First-principles data

According to r2SCAN, tetragonal CaYCuZn [#99] has an absorption of a small sphere in water (400 to 700 nm) of 28 μm²/μm³ and an absorption of a small sphere in water (700 to 1350 nm) of 6.3 μm²/μm³.
According to r2SCAN, Mg4PdSb [C2/c] has an absorption of a small sphere in water (400 to 700 nm) of 15 μm²/μm³ and an absorption of a small sphere in water (700 to 1350 nm) of 4.0 μm²/μm³.